Computed values

Calculations on S on Si's site next to interstitial Cl in diamond cubic Si (space group Fd-3m) (charge 0, spin 1/2, about Cs symmetry, nucleus: Si with 4 Si at 2.34 to 2.36 Å, 3.44 Å from the atom with the most spin, mean of 2 alike) with DD-PBE0 on HSE06 geometries (remark: the isotropic part lacks core polarization) yield a Fermi-contact hyperfine coupling a for silicon-29 of -21.4 MHz and a ²⁹Si anisotropic hyperfine parameter b (with A∥ = a + 2b) of 0.87 MHz.